Computed values

Calculations on Ba2HfTiO6 (P4/mmm) with PBE0 (remark: doubtful: it includes the strain energy of another functional's geometry) yield a ΔE vs. Pmm2 order of 8.655 meV per atom.
Calculations on RbNa2MnF5 (P4/mbm) with PBE+U yield a net spin moment of 0.56 μB/atom.
Calculations on InCu₃O₂ (R3̄m) (+1.6% biaxial strain in the (0001) plane) with PET-OMAD-S (machine-learned potential) yield a strain energy E_s of 1.280 meV per atom and a mean biaxial stress (tension positive) of 0.800 GPa.
With DFT (PBEsol), we obtain for SrIr₂ (Fd3̄m) a N(E) within ~0.2 eV of E_F of 1.077 states/eV per atom.
Calculations on InGaO₃ (R3c) (-1.5% biaxial strain in the (11-20) plane) with DFT (PBE) (remark: doubtful) yield a hole effective mass m_h* harmonically averaged over directions of 1.540 mₑ.
Calculations on a 2D form of WHfTe₄ (+1.5% biaxial strain in its plane) with DFT (PBE) (remark: without LO-TO splitting) yield a highest-frequency Γ mode without LO–TO splitting of 195 cm^-1.
Calculations on Ca2ScVO6 (I4/m) (+2% biaxial strain in the (001) plane) with r2SCAN+rVV10 (remark: doubtful) yield an electron band mass of 1.02 mₑ.
Calculations on SnSi₃ (R3̄m) with r2SCAN meta-GGA yield a N(E) within ~0.2 eV of E_F of 0.482 states/eV per atom and an avg. Fermi velocity v_F of 8.442 10⁵ m/s.
With DFT-LDA, we obtain for In₂GaP₃ (I4̄m2) a computed minimum direct band gap of 0.633 eV.
Calculations on Mg₃Hg₄S₂Se₅ (R3m) with DFT (PBE) yield a V/N of 28.0 Å³ per atom.
Calculations on MgCuO₂ (Amm2) with r2SCAN+rVV10 (remark: doubtful: it includes the strain energy of another functional's geometry) yield an E_form of -1.80 eV/atom.
Calculations on RhCu (Pmma) (+2.4% uniaxial strain along [010]) with DFT (PBEsol) yield a net spin moment of 0.38 μB/atom.